DFT results

When S on P's site in zinc-blende GaP (space group F-43m) (charge +1, no free-carrier scattering, 1e20 defects/cm³) is calculated with PBEsol (partly with r2SCAN force constants) + T-matrix and Boltzmann transport (remark: the same calculation in r2SCAN missed its lab check on dopants that give free carriers; the defect's scattering is probably a little low), the average phonon-defect scattering rate at 0.5 THz is 0.0011 ns⁻¹, the average phonon-defect scattering rate at 1 THz is 0.022 ns⁻¹, the average phonon-defect scattering rate at 1.5 THz is 0.19 ns⁻¹, the average phonon-defect scattering rate at 2 THz is 1.6 ns⁻¹ and the average phonon-defect scattering rate at 3 THz is 16 ns⁻¹. When Se on O's site in InGaZnO4 (space group P2/m) (with its cations ordered, on the O site with 1 Ga + 3 In neighbours at a mean 2.15 Å, net spin 1 μB at charge +3 and 0 μB at charge +2, in a metastable form at charge +2) is calculated with HSE06 (remark: it has rearranged away from the named sites; one charge is never the lowest (negative U); an unsure charge correction; one vibration describes it poorly; such barriers missed their lab check, and real ones can be far lower), the activation barrier for capture of an electron at charge +3, Marcus model is 0.21 eV, the classical thermal barrier for hole capture from the 1D configuration-coordinate model, starting charge state +2 is 0.08 eV and the Marcus hole-capture barrier, q = +2 is 0.11 eV. We ran rev-vdW-DF2 on the carbon atom adsorbed on the (100) surface of iridium (1.7 C atoms/nm², most stable site) (remark: the real surface reconstructs, unlike this one) and found that its C height above the topmost atoms of the clean surface is 0.67 angstrom, its C–Ir NN distance is 2.05 angstrom and its net charge on carbon (Bader partitioning) is -0.53 e. We ran PBEsol on BaIrP (space group P213) (r2SCAN structure) and found that its ⟨vF⟩ is 4.08 ×10⁵ m/s.